Computed values

Task: estimate the r2SCAN+rVV10 result for the reaction Ta-O + HF → Ta-F + H-O of one molecule with one Ta-O bond in Ta2O5 glass (at one 2.07 Å bond picked as typical, with the attacked Ta bonded to 6 O, and the leaving O to 3 Ta at angles of 106° and 106° to the bond, in the product) (remark: a learned potential made the glass; other bonds change too; the attacked bond doesn't fully break).
Answer: Ta–O distance (attacked atom to leaving atom) 2.35 angstrom, separation between the Ta under attack and the incoming molecule's F 2.15 angstrom, distance d(F–H) between the molecule's F and the H being transferred 4.74 angstrom and distance d(O–H) between the leaving and transferred atoms 0.99 angstrom